First-principles data

r2SCAN meta-GGA gives Pd2Th2Sb in No. 127 an energy of formation of -0.96 eV per atom.